DFT results

amorphous InGaZnO4 with a low mass density of 4.75 g cm⁻³, O atom (neighbours Ga at 1.80 Å (which has 4 O), In at 2.11 Å (5 O), In at 2.13 Å (5 O)), defect-free, melt-quenched sample 1, broadened by 1 eV, energy scale aligned to the experimental peak of ZnO
functional: LAK with a full core hole on r²SCAN geometries
remark: not checked against measurements; a learned potential made the glass
O K-edge XAS peak cross-section (1st of 2 peaks): 0.98 Mb
O K-edge XANES peak height (absolute cross section, 2nd of 2 peaks): 0.82 Mb